Calculated properties

| compound | space group | method | density ρ [g/cm^3] | signed distance to the hull of all other phases (positive above) [meV/atom] | cohesion energy [eV atom⁻¹] | N(E$_F$) [per eV per atom] |
|---|---|---|---|---|---|---|
| molybdenum manganese carbide MoMn$_3$C$_2$ | P$\bar{3}$m1, no. 164 | r2SCAN meta-GGA | 6.96 | 34 | 5.16 | 0.52 |